First-principles data

| formula | method | remark | result |
|---|---|---|---|
| cubic Pt(100)/rhombohedral NaInS₂(10-14) interface | r2SCAN+rVV10 with HSE06 band edges | this method failed a lab check: a barrier's change between two metals on one substrate | electron barrier 0.480 eV; hole barrier 2.32 eV |
| Mo(110) in contact with PbWO₄(101) | r2SCAN+rVV10 with HSE06 band edges | - | electron barrier 1.63 eV |
| hexagonal Zr(0001)/cubic BaO(100) interface | r2SCAN+rVV10 with HSE06 band edges | this method failed a lab check: a barrier's change between two metals on one substrate | electron barrier 0.0708 eV; hole barrier 3.16 eV |
| monolayer PdSe2 on Pb(100) | r2SCAN+rVV10 with HSE06 band edges | this method failed a lab check: a barrier's change between two contacts, against spectra | electron barrier 0.711 eV; hole barrier 1.53 eV |